Crystal; Space group; Theory; Volumetric heat of formation (RPA, exothermic positive) [kJ/cm³]
B27 YCu; -; derived from r2SCAN and from the RPA on formation and cohesion (on r2SCAN's orbitals); 1.81
D019 Ti3In; P63/mmc; derived from r2SCAN and from the RPA on formation and cohesion (on r2SCAN's orbitals); 1.54
trinickel silicide (Ni3Si); P6_3/mmc; derived from r2SCAN and from the RPA on formation and cohesion (on r2SCAN's orbitals); 5.02